Computed values

compound; system; theory; remark; result
reaction Ti(cyclo[CCHCHCHCH])(CH3)2(Cp)* → Ti(CH3)2(Cp)* + cyclo[CCHCHCHCH]* on Si-terminated C54-TiSi2(111); -; RPBE//rev-vdW-DF2; "the path may rise further; only an estimate, as no saddle converged"; Ea from the adsorbed reactant 1.08 eV
α-cristobalite SiO2(101) surface with 4.9 single silanols/nm²; etch step (*O)3SiF + H2S(g) → (*O)2SiF(SH) + *OH (H2S breaking the Si-O back bond), 1.63 nm² cell; r2SCAN+rVV10; this method missed its lab check on barriers; "activation energy from the adsorbed state 1.93 eV; ΔETS vs. isolated reactants 1.45 eV; Ea,rev 0.35 eV"
SiI4 on the Si(100)-(2×1):H surface, one H on every dimer atom; coverage 0.85 per nm², intact; rev-vdW-DF2//r2SCAN+rVV10; not checked against measurements; energy of adsorption, negative when adsorption is favorable -0.46 eV
reaction Mo((CH3)3CN)2(N(CH3)2)2(g) + 2 BH3(g) → Mo(s) + 2 BH2N(CH3)2(g) + 8/3 CH3CHCH2(g) + 2 H2(g) + N2(g); -; rev-vdW-DF2; this method missed its lab check, putting depositions too far uphill; "reaction energy (electronic) -0.86 eV; free energy of reaction, ΔGr, at 200 °C and a partial pressure of 1 bar for each gas -4.54 eV; free energy of reaction, ΔGr, at 300 °C and a partial pressure of 1 bar for each gas -5.23 eV; free energy of reaction, ΔGr, at 400 °C and a partial pressure of 1 bar for each gas -5.91 eV"